{"formula": "the gas-phase dissociative ionization e⁻ + Si(iPr)Cl3 → SiCl3⁺ + iPr + 2 e⁻", "xc": "ωB97M-V//ωB97X-D3(BJ)", "remark": "not checked against measurements", "thermochemical threshold at 0 K [eV]": 11.55}
{"formula": "surface-bound SiF3I on silicon-terminated tetragonal WSi2(112)", "xc": "detailed balance with unit sticking on optB88-vdW//rev-vdW-DF2", "remark": "the same calculation in rev-vdW-DF2 missed its lab check on binding energies", "log10 of the desorption rate constant in s⁻¹ at 200 °C": 11.9, "log10 of the desorption rate constant in s⁻¹ at 300 °C": 12.5, "log10 of the desorption rate constant in s⁻¹ at 400 °C": 12.9}
{"formula": "clean (0001) surface of ruthenium", "case": "Al atom (bonded to 3 Cl, and to 3 Ru of the surface) of intact adsorbed AlCl3, coverage 0.99 × 10¹⁴ cm⁻²", "xc": "RPBE ΔSCF on r2SCAN+rVV10 geometries", "remark": "its lab check passed, but had no case like this; its calibration, in a metal, may not carry over; at best metastable, as a reacted form is lower", "Al 2p3/2 XPS peak position on a Fermi-referenced binding-energy scale calibrated with one measured line [eV]": 73.52}
{"formula": "amorphous SiO2 surface bearing 4.1 OH groups per nm²", "case": "bis(acetylacetonato)dicarbonylruthenium adsorbed on a full inhibitor layer of bis(dimethylamino)dimethylsilane (bound by SiMe2(NMe2)2 + H* → SiC4H12N* + C2H7N; 2.1 per nm²), 1.45 nm² periodic slab, gas held at 10 Pa", "xc": "transition-state theory on r2SCAN+rVV10", "remark": "not checked against measurements; one patch of a glass that a learned potential made; the slab has a lower form; with estimated vibrations", "log10 of the equilibrium fractional coverage by the intact molecule at 250 °C, ignoring reactions": -8.0}
{"formula": "Co", "sg": "Fm-3m", "case": "free-standing 1.8 nm thick (111) film, 9 atomic layers", "xc": "r2SCAN on rescaled PBEsol geometries", "remark": "not checked against measurements", "E − E_bulk per atom at 0 K [eV/atom]": 0.176, "excess energy normalized by the nominal surface area at 0 K [J m⁻²]": 2.38}
{"formula": "bond-breaking step that turns adsorbed CH3O into adsorbed HCHO plus hydrogen adatom on Co/Si-terminated CoSi2(110)", "xc": "rev-vdW-DF2", "remark": "not checked against measurements", "reaction energy with each species adsorbed separately [eV]": 0.30}
{"formula": "free-standing ZrO2 slab (parent phase: tetragonal P42/nmc, orientation: (100), cation layers: 8)", "case": "indexed with a = 3.6 Å, b = 3.6 Å, c = 5.2 Å, coverage of 2 H2O per 37 Å² on each surface", "xc": "r2SCAN+rVV10", "remark": "the same calculation in HSE06 missed its lab check; sensitive to the arrangement of H; the k-mesh can miss a band edge", "bulk-referenced ionization potential (average of the two surfaces) [eV]": 5.62}
{"formula": "W(110) with 8.0×10¹⁴ F/cm² on its terrace", "case": "etch step *WOF2 + *F → WOF3(g) (the W is an adatom, and takes F from the terrace), cell area 1.13 nm²", "xc": "r2SCAN+rVV10", "remark": "not checked against measurements; the open-shell product is less sure", "net reaction energy after product desorption [eV]": 4.54, "energy change on desorption of the gaseous product [eV]": 4.59}
{"formula": "aq. HO2⁻ oxidation of Si(OH)3-SiH3 (Si-Si bond, Si cluster model)", "case": "2 additional explicit water molecules, 1 M etchant, stepwise oxidation", "xc": "r2SCAN-D4/SMD//B3LYP-D4", "remark": "this method missed its lab check; the change with temperature is unreliable", "log10 of the reaction rate per bond in 1/s from the Eyring equation at 80 °C with 1 M etchant": 8.7}
{"formula": "(110) face of germanium capped with chlorine atoms", "case": "neutral P atom on Ge's site, surface supercell of 1.36 nm²", "xc": "r2SCAN+rVV10", "remark": "includes the strain of a crowded layer", "average P–host bond length in the topmost atomic layer [Å]": 2.43, "mean P–host bond distance with P in the 2nd atomic layer [Å]": 2.39, "average P–host bond length for P in the third atomic layer [Å]": 2.41, "mean length of the P atom's bonds to the host (in the fourth atomic layer) [Å]": 2.43, "average P–host bond length for P in the sixth atomic layer [Å]": 2.43, "mean length of the P atom's bonds to the host (in the top atomic layer, without that site's Cl) [Å]": 2.35}
{"formula": "polar orthorhombic (Pca21) Hf0.5Zr0.5O2", "case": "(001) film at +3% biaxial strain, one quasi-random Hf16Zr16O64 cell, single domain, axis 1 the long one and 3 along the polarization as counted from fluorite", "xc": "r2SCAN+rVV10", "remark": "not checked against measurements", "piezoelectric stress constant e33 [C/m2]": -2.53, "piezoelectric stress constant e31 [C/m2]": -3.94, "piezoelectric stress constant e32 [C/m2]": -2.31, "piezoelectric stress constant e15 [C/m2]": -0.77, "piezoelectric stress constant e24 [C/m2]": 0.35}
{"formula": "β-Si3N4", "sg": "P6_3/m", "case": "Nb_Si, spin magnetic moments of 1 and 2 μB in charge states 0 and -1, respectively", "xc": "DD-r2SCAN", "remark": "such barriers missed their lab check, and real ones can be far lower", "Marcus electron-capture barrier, q = 0 [eV]": 0.86}
{"formula": "amorphous LaAlO3", "case": "reaction La-O + HF → La-F + H-O of one molecule with one La-O bond, at one 2.79 Å bond picked for a low transition state, with the attacked La bonded to 6 O, and the leaving O to 4 La at angles of 87°, 127° and 130° to the bond", "xc": "r2SCAN+rVV10", "remark": "a learned potential made the glass; other bonds change too; the molecule falls apart with no barrier; the attacked bond doesn't fully break", "ZPE correction to ΔE_rxn (relative to the separated gas molecule and glass) [eV]": 0.12}
{"formula": "O-site Cl dopant in low-density a-InGaZnO4 (5.24 g/cc)", "case": "O site, pre-defect bonds 1.81/1.86 Å to Ga and 2.00 Å to Zn, E_F = E_C, vs. ½Cl2 and ½O2", "xc": "r²SCAN", "remark": "a learned potential made the glass; not checked against measurements; one site in one model; the ion has left its site, so it's more like an interstitial near a neutral vacancy", "defect formation energy, q = -1 [eV]": 2.66}
{"formula": "decomposition of CH3CH* into CH3* + CH* on the Si-terminated (021) facet of TiSi2 in the C49 structure (cell axes a < c < b)", "xc": "rev-vdW-DF2", "remark": "not checked against measurements", "reaction energy with each species adsorbed separately [eV]": -0.86}
{"formula": "amorphous phase of In-Ga-Zn-O with 3:2:1 cation stoichiometry", "case": "Ga atom (bonded to 4 O; 3.75 Å from the defect) at an O vacancy (charge +2; the missing O was bonded to 2 In, 1 Ga and 1 Zn; nearest metals Zn at 2.5 Å, In at 2.8 Å, Ga at 2.8 Å, In at 3.3 Å and In at 3.5 Å)", "xc": "LAK on r2SCAN geometries", "remark": "such values missed their lab check; a learned potential made the glass; includes a lasting rearrangement of the glass", "nuclear quadrupole coupling constant C_Q of ⁷¹Ga [MHz]": -15.3}